Simulation summary

compound; case; functional; remark; result
α-cristobalite SiO2(101) with 4.9 single silanols per nm²; "band of the Si-O stretch of OH bonded to Si (mixed with the bend of OH bonded to Si; motion of the slab's own bonds; one mode per cell) at the reacting site before the step Hf-O-H* + Zr(NMe2)4 → Hf-O-Zr(NMe2)3* + HNMe2 (earlier: HfCl4 binds at O-H and loses Cl as HCl, then H2O replaces the grafted group's Cl with OH, releasing HCl (three times)), 1.6 nm² cell"; rev-vdW-DF2; not checked against measurements; infrared intensity (per cell, field normal to the surface) 55 km/mol
Si(100)-(2×1) surface made up of H–Si–Si–OH dimers with all OH groups on one side of the row; "band of the antisymmetric Mo-O stretch of O bonded to Mo and Si (mixed with the Si-O stretch of O bonded to Mo and Si; one mode per cell) at the reacting site after the step O-H* + O-MoO2Cl* → (O)2MoO2* + HCl (earlier: MoO2Cl2 binds at O-H and loses Cl as HCl), 1.2 nm² cell"; DFT (PBEsol); "not checked against measurements; the product may have lower forms"; infrared intensity (per cell, field normal to the surface) 0.0 km/mol
pristine Ru(0001) slab; band of the antisymmetric deformation of CH3 bonded to C (2 modes per cell) at the reacting site before the step Et* → CH2=CH2* + H* (earlier: Et is adsorbed alone), 1.0 nm² cell; DFT (PBEsol); not checked against measurements; infrared intensity (per cell, field normal to the surface) 2.6 km/mol
amorphous Si3N4 with 4.3 NH2 and 4.3 NH per nm²; "band of the antisymmetric N-H stretch of NH2 bonded to Si (the lower in wavenumber of 2 such; one mode per cell) at the reacting site before the step N-H* + SiMe3(NMe2) → N-SiMe3* + HNMe2, 1.2 nm² cell"; DFT (PBEsol); "not checked against measurements; one small patch, and a learned potential made the glass; rough, from few k-points"; infrared intensity (per cell, summed over both in-plane directions) 12 km/mol
hydroxylated monoclinic HfO2(-111), with 2.3 terminal OH and 2.3 bridging OH per nm²; "band of the bend of OH bonded to two Hf (mixed with the bend of CH bonded to two C and Hf; one mode per cell) at the reacting site after the step O-H* + HfCp2Cl2 → O-Hf(C5H5)2Cl* + HCl, 1.3 nm² cell"; rev-vdW-DF2; "not checked against measurements; the product may have lower forms"; infrared intensity (per cell, field normal to the surface) 1.8 km/mol
hydroxylated α-Al2O3(0001), with 15.3 bridging OH per nm²; "band of the O-H stretch of hydrogen-bonded OH bonded to two Al (the lower in wavenumber of 2 such; one mode per cell) at the reacting site after the step O-SiMe3* + ZnEt2 → O-ZnEt* + SiMe3Et (earlier: SiMe3(NMe2) binds at O-H and loses NMe2 as HNMe2), 1.4 nm² cell"; rev-vdW-DF2; "not checked against measurements; the product may have lower forms"; infrared intensity (per cell, field normal to the surface) 2.2 km/mol
bare buckled-dimer Ge(100)-p(2×2) surface; "band of the skeletal bend at N bonded to two C and Ge (mixed with the Ge-N stretch of N bonded to two C and Ge; skeletal bend at Ge bonded to three Ge and N; one mode per cell) at the reacting site after the step Hf(NMe2)4 → Hf(NMe2)3* + NMe2*, 1.3 nm² cell"; DFT (PBEsol); "not checked against measurements; another conformer than in r2SCAN+rVV10; the product may have lower forms; rough, from few k-points"; infrared intensity (per cell, summed over both in-plane directions) 23 km/mol
amorphous InGaZnO4 surface with 6.9 OH groups per nm²; "band of the bend of OH bonded to Ga (mixed with the bend of OH bonded to Ga and In; bend of OH bonded to two Zn; one mode per cell) at the reacting site after the step O-AlCl2* + H2O → O-AlCl(OH)* + HCl (earlier: AlCl3 monomer binds at O-H and loses Cl as HCl), 1.2 nm² cell"; DFT (PBEsol); "not checked against measurements; one small patch, and a learned potential made the glass; the product may have lower forms"; infrared intensity (per cell, field normal to the surface) 12 km/mol